compound	space group	system	method	remark	E_form at the VBM (q = 0) [eV]	E_form at the VBM (q = -1) [eV]
CuZnGaSe3	Cm	Zn on Ga's site, in the growth that favours it most	r2SCAN with HSE06 band edges	further charges may be stable	0.20	0.51